Calculated properties

At the r2SCAN+rVV10 level, the clean Ir(100) surface after uptake of 13.6 N atoms/nm² (1.18 nm² supercell) (remark: a rebuilt layer, which a real surface needn't reach; from a provisional projection) shows a mean N-Ir ICOHP for added N bonded to 3 Ir of -5.01 eV and a mean N-Ir bond order (ICOBI) for added N bonded to 3 Ir of 0.69.